DFT results

alpha-GaN, Re(Ga), charge +1, spin 1/2, about Cs symmetry, nucleus: Ga with 4 N at 1.93 to 1.98 Å, 3.28 Å from the atom with the most spin, mean of 2 alike by DD-PBE0 on HSE06 geometries (remark: the isotropic part lacks core polarization) => ⁶⁹Ga isotropic hyperfine coupling 57.3 MHz, Ga-69 dipolar hyperfine constant A_dip (A∥ = A_iso + 2A_dip) 3.61 MHz